Calculated properties

G0W0@r2SCAN run on NdTaO₄ (neodymium orthotantalate) in No. 13, start: r²SCAN (remark: 4f levels left out) finished: smallest vertical gap minus band gap by single-shot GW on r2SCAN orbitals = 0.38 eV